Calculated properties

Crystal & Space group & System & Functional & Remark & Result \\
\hline
Si-Si bond oxidation by H2O2 in water (silicon cluster model Si(OH)3-SiH3) & - & 1 further explicit water, etchant at 1 mol/L, multistep oxidation & r²SCAN-D4/SMD//B3LYP-D4 & this method missed its lab check & Gibbs free energy of the reactant complex relative to the separated reactants at 25 °C 19.8 kJ mol⁻¹; Gibbs free energy of the first transition state (Si-O bond formation and 2 H transfers) relative to the separated reactants at 25 °C 91.6 kJ mol⁻¹; relative Gibbs energy of the intermediate adduct (25 °C, separated reactants taken as zero) 49.3 kJ mol⁻¹; Gibbs free energy of TS2 (Si–O formation, Si–Si and O–O cleavage, H transfer) relative to the separated reactants at 25 °C 49.1 kJ mol⁻¹; relative free energy of the product complex (PC) at 25 °C, with the sum of the isolated reactants set to zero -526.2 kJ mol⁻¹ \\
amorphous SiO2 film surface with an areal OH density of 4.1/nm² & - & reaction O-H* + HfI4 → O-HfI3* + HI at a full inhibitor layer of trimethoxy(propyl)silane (bound by Si(nPr)(OMe)3 + H* → SiC5H13O2* + CH4O; 2.8 per nm²), lateral cell area 1.45 nm², under 10 Pa of gas & transition-state theory on ωB97M-V//r²SCAN+rVV10 & not checked against measurements; one patch of a glass that a learned potential made; the slab has a lower form; with estimated vibrations & Arrhenius Ea of the reaction from the adsorbed state at 250 °C 1.24 eV; log10[k(250 °C)/s⁻¹] for the adsorbed precursor state reacting 1.1; common logarithm of the rate coefficient for the reverse process (per second) at 250 °C 12.9; log10 of the reaction probability per impingement at T = 250 °C -11.9 \\
SiC (carborundum) & P6_3mc & polytype 4H, tensile axis [2-1-13], other σij = 0 & HSE06 on r²SCAN geometries & on a coarse k-mesh that may miss the band edges & band-gap energy at the highest point of the r2SCAN stress–strain curve 1.90 eV \\
the reaction Si2H6* + F* → SiH3SiH2* + HF* on Si-terminated MnP-type RhSi(011) (axes b < a < c) & - & - & r²SCAN+rVV10//rev-vdW-DF2 & not checked against measurements; an adsorbate has partly split & ΔEr (each adsorbed species calculated separately) 0.58 eV \\
reaction Al(CH3)2* + CuCl* → Al(CH3)2Cl* + Cu* on the Al-terminated θ-CuAl2(001) surface & - & - & RPBE//rev-vdW-DF2 & this method puts whole depositions too far uphill; the surface itself rearranges & ΔEr (each adsorbed species calculated separately) -0.28 eV \\
(101)[010] symmetric tilt grain boundary in C11b WSi2 & - & pulled along its normal at 0 K with the lateral lattice held, 24-site bicrystal 3.2 Å across at its narrowest with boundaries 12 Å apart, 450 eV cutoff, strain counted from the clean bicrystal's length & r²SCAN & - & distance between the Si-Si neighbours that the load stretches most (at 0% strain) 2.25 Å; maximum void radius under 0% tensile strain, atomic radii not subtracted 2.1 Å \\
polar o-ZrO2 (Pca2_1) with a cation sublattice that is 12.5% Mo and 6.25% vacant, the vacancies compensating the Mo & - & unstressed, one Zr26Mo4O64 SQS, uniform polarization inversion, SA-type oxygen displacement across the cation planes, Pbcm structure on the path & r²SCAN+rVV10 & - & transition-state volume per cation 32.97 Å3; computed bandgap energy (at the transition state) 1.9 eV \\
gas-phase reaction CF2CO → CF2 + CO & - & - & rev-vdW-DF2//PBE0-D3(BJ) & not checked against measurements & molar enthalpy of reaction at 298 K 54.1 kJ mol⁻¹ \\
the gas-phase dissociation AlFBr⁻ → AlF + Br⁻ & - & - & ωB97M-V//ωB97X-D3(BJ) & not checked against measurements & reaction energy for dissociation at 0 K 1.13 eV \\
monoclinic hafnium dioxide & - & point defect Be_Hf, net magnetization 0 μB (q = 0), 1 μB (q = -1), metastable geometry for q = 0 & HISS & it has rearranged away from the named sites; the same atoms are lower as another defect; a lower electronic state was found; one charge is never the lowest (negative U); such values missed their lab check & E(q = 0, Req of q = -1) − E(q = 0, Req of q = 0) 3.00 eV; Huang–Rhys factor in charge state 0, starting from the geometry of charge state -1 54; effective vibrational energy ħΩ of the charge 0 state along the 0/-1 configuration coordinate 54 meV; effective vibrational energy ħΩ of the charge -1 state along the 0/-1 configuration coordinate 30 meV \\
a-InGaZnO (In:Ga:Zn = 5:1:6) & - & nearest metal to an H on metal at an O vacancy holding one H (charge +1) & r²SCAN ΔSCF & not checked against measurements; a learned potential made the glass; some sites include a lasting rearrangement of the glass & dispersion (1 s.d.) of zinc 2p core-level shifts among the 4 such sites occupied by zinc 0.14 eV \\
the gas-phase ion-pair formation e⁻ + MoCl2(NH2) → MoCl2⁺ + NH2⁻ + e⁻ & - & - & PBE0-D3(BJ)//ωB97X-D3(BJ) & not checked against measurements & thermochemical reaction threshold ΔE(0 K) 11.70 eV \\
a-InGaZnO (In:Ga:Zn = 5:1:3) & - & O atom (of a hydroxyl; neighbours Zn at 2.03 Å (which has 4 O), In at 2.36 Å (6 O), In at 2.39 Å (6 O); H at 0.969 Å; 0.97 Å from the defect) at interstitial H (charge +1; as a hydroxyl; nearest metals Zn at 2.4 Å, In at 2.7 Å, Ga at 2.8 Å, In at 2.8 Å and Zn at 3.0 Å) & r²SCAN & not checked against measurements; a learned potential made the glass; without the cell's charged background, about 0.2 eV higher per unit of positive charge; with the core hole its sign may differ & ΔEB(O 1s, initial state) with respect to the pristine-film O average 0.90 eV; O 1s binding energy shift without final-state effects, relative to the same atom in the absence of the defect 1.02 eV \\
bixbyite indium sesquioxide & - & point defect Ir_In, ground-state structure at each charge state q & DD-r²SCAN & not checked against measurements & relaxation volume for q = +2, EF at the VBM -3.2 Å3; charge-state +2 relaxation volume, Fermi level pinned to the conduction band edge 8.2 Å3 \\
gaseous W(NH2)2 & - & name: diamidotungsten & PBE0-D3(BJ)//ωB97X-D3(BJ) & not checked against measurements & vertical detachment energy of the anion 0.60 eV \\
gas-phase reaction NbCl5 + SiH4 → NbHCl4 + SiH3Cl & - & - & PBE0-D3(BJ) & - & absolute value of the TS imaginary frequency 228 cm^-1; r‡(Si···H), breaking 1.687 Å; r‡(Nb···Cl), breaking 2.571 Å; d(Nb-H) of the forming bond in the transition state 1.829 Å; d(Cl-Si) of the forming bond in the transition state 2.355 Å \\
amorphous In-Ga-O with In:Ga = 3:1 & - & O atom (bonded to 2 In and 1 Ga; 3.53 Å from the defect) at interstitial H (charge -1; as H on metal; nearest metals In at 1.8 Å, In at 2.1 Å, In at 3.1 Å, In at 3.5 Å and In at 3.7 Å) & r²SCAN & such values missed their lab check; a learned potential made the glass; usually not the lowest form at this charge & nuclear quadrupole coupling constant C_Q of ¹⁷O 5.10 MHz; quadrupolar asymmetry 0.76 \\
gas-phase ion-pair formation e⁻ + BMe2Et → BMeEt⁺ + CH3⁻ + e⁻ & - & - & ωB97M-V//ωB97X-D3(BJ) & not checked against measurements & thermochemical reaction threshold ΔE(0 K) 10.22 eV \\
alpha-calcium digermanide & - & r2SCAN-optimized geometry & HSE & - & vF (Fermi-surface average) 5.82 ×10⁵ m/s \\
aqueous cleavage of the Si-C bond of Si(OH)3-CH2Cl (a cluster model of a low-k film, as made or after a plasma) by acid hydrolysis with H3O⁺ & - & extra explicit waters: 3, etchant: 1 M, mechanism: associative, path: alternative to the lowest found & ωB97M-V/SMD//B3LYP-D4 & this method missed its lab check; probably too high, as the hydronium must stay beside the bond & ΔG‡(25 °C, largest rise from reactants or any earlier minimum) 202.9 kJ mol⁻¹ \\
Si(111) terminated with one F per outermost Si atom & - & etch step (*Si)3SiF + FNO(g) → (*Si)2SiF2 + *Si(NO) (FNO breaking the Si-Si back bond), surface area of 1.15 nm² per cell & r²SCAN+rVV10 & - & change in zero-point energy on adsorption, before reaction 0.02 eV \\
AlH(N(CH3)3) on the (111) surface of iridium & - & - & rev-vdW-DF2 & a bond is so stretched that an adsorbate may be little more than its pieces & net atoms-in-molecules (AIM) charge of the adsorbate 1.82 e; ΔΦ (after minus before adsorption) at one adsorbate per 1.03 nm² -2.61 eV; highest harmonic wavenumber of the adsorbate 3041 cm^-1 \\
clean (10-10)-oriented GaN surface & - & reaction N2H4(g) → NH2* + NH2* (dissociative adsorption; NH2 goes to the Ga atom and NH2 to the N atom) at two top atoms that surface each other across a trough (bare Ga and bare N), A = 1.32 nm² per surface cell & rev-vdW-DF2//r²SCAN+rVV10 & not checked against measurements & pre-reaction adsorption energy, negative when bound -2.01 eV; E(product) − E(separated reactants) -1.56 eV \\
isolated neutral Zn–Re atom pair & - & pair energy minus the sum of the isolated-atom energies, lowest state found & scalar-relativistic PBE0 & not checked against measurements & interatomic potential energy U(r) at r = 0.8 Å 441.2 eV; interatomic potential energy U(r) at r = 0.9 Å 264.4 eV \\
bimolecular gas-phase abstraction [Cu(dmap)2] + H → [Cu(CH3N(CH2)CH2CH(CH3)O)(dmap)] + H2 & - & dmap: 1-dimethylamino-2-propoxide & ωB97M-V//ωB97X-D3(BJ) & this method missed its lab check on activation energies; spin-contaminated & ΔH‡ (298 K, singlet path, vs. separated reactants) 32.7 kJ mol⁻¹ \\
InGaZnO4 (indium gallium zinc oxide) & P2/m & (N_O–N_O) defect complex, chemically ordered cations, lowest-energy relaxed structure in each charge state & HSE & the supercell may bias an open shell's anisotropy; not checked against measurements & change in charged-state formation energy at EF = VBM, q = -1, hydrostatic ΔV/V = -1.5% 57 meV; change in charged-state formation energy at EF = VBM, q = -1, hydrostatic ΔV/V = +1.5% -62 meV; formation energy at -2% (001) biaxial strain relative to the unstrained crystal, charge state -1, Fermi level at the valence band maximum 160 meV; formation energy at +2% (001) biaxial strain relative to the unstrained crystal, charge state -1, Fermi level at the valence band maximum -117 meV; formation energy relative to the unstrained crystal at -1% strain under [100] uniaxial stress, charge -1, Fermi energy at the valence band edge 12 meV; formation energy relative to the unstrained crystal at +1% strain under [100] uniaxial stress, charge -1, Fermi energy at the valence band edge -10 meV \\
bare Cu(111) surface & - & ordered monolayer of the phosphonic acid C11H25O3P (R-PO(OH)2 → RPO3H* + ½ H2, R = undecyl), molecules packed at 3.64 per nm², 1 to a cell & rev-vdW-DF2 & this kind of calculation missed its lab check; such tilts were far too large & tail tilt angle θ from the surface normal 53 ° \\
NH2/NH-terminated amorphous Si3N4 (4.3 NH2/nm², 4.3 NH/nm²) & - & reaction Ru(cymene)(chd) → Ru(cymene)* + chd (Ru(cymene)(chd) = (1,3-cyclohexadiene)(p-cymene)ruthenium), lateral cell area 1.16 nm², under 10 Pa of gas & transition-state theory on HSE06-D3(BJ)//r²SCAN+rVV10 & r2SCAN+rVV10 missed its lab check on sticking probabilities; a lower path may exist; its edge-sharing tetrahedra may be unusually reactive; one patch of a glass that a learned potential made; the slab has a lower form; with estimated vibrations & log10[k(250 °C)/s⁻¹] for the adsorbed precursor state reacting -15.6 \\
FeB-type YNi & Pnma & r²SCAN geometry, b < c < a setting & HSE & - & G/A (ballistic) across (111) 0.527 ×10¹⁵ S/m² \\
gaseous Cu(NEtMe)⁺ & - & doublet, cation of: (ethylmethylamido)copper & ωB97X-D3(BJ) & - & Cu-N internuclear distance 1.897 Å \\
bare W(110) & - & reaction Hf(OtBu)4 → C16H35HfO4* + H* (by C-H scission; Hf(OtBu)4 = tetrakis(tert-butoxo)hafnium) at a full inhibitor layer of butanethiol (bound by BuSH → C4H9* + S* + ½ H2; 2.7 per nm²), 1.48 nm² cell, gas at 10 Pa & transition-state theory on optB88-vdW//r²SCAN+rVV10 & not checked against measurements; an unconfirmed saddle; assumes that the H is carried off; the inhibitors move aside, over an unknown barrier; with estimated vibrations & log10 of the site-normalised net rate (s⁻¹) at 150 °C, parallel reactions not considered -10.5; log10 of the site-normalised net rate (s⁻¹) at 250 °C, parallel reactions not considered -9.9; log10 of the site-normalised net rate (s⁻¹) at 350 °C, parallel reactions not considered -9.5 \\
NH adlayer on the Al/Ru-terminated RuAl(110) surface & - & in-plane cell area 1.01 nm² & optB88-vdW//rev-vdW-DF2 & not checked against measurements & E_f per adsorbate at 1.0 nm⁻² (average, referenced to NH3(g) and H2(g)) -0.60 eV; E_f per adsorbate at 3.9 nm⁻² (average, referenced to NH3(g) and H2(g)) -0.61 eV; E_f per adsorbate at 5.9 nm⁻² (average, referenced to NH3(g) and H2(g)) -0.56 eV; E_f per adsorbate at 7.9 nm⁻² (average, referenced to NH3(g) and H2(g)) -0.50 eV; E_f per adsorbate at 9.9 nm⁻² (average, referenced to NH3(g) and H2(g)) -0.43 eV; E_f per adsorbate at 11.8 nm⁻² (average, referenced to NH3(g) and H2(g)) -0.36 eV \\